Computed values

Rb2LiRhBr6 in P-3m1
functional: HSE06, on r2SCAN+rVV10's cells
pressure derivative of the HSE06 energy gap: -103.4 meV per GPa